crystal	system	functional	remark	2D elastic stiffness constant C11 of the monolayer [N/m]	2D elastic stiffness constant C12 of the monolayer [N/m]
bilayer of SnSSe (Se-Sn-S from the bottom) on SnSSe (S-Sn-Se from the bottom) sliding from AbC AcB to AbC BaC stacking	stacking listed bottom to top, anions in uppercase	LDA	not checked against measurements	72.2	17.8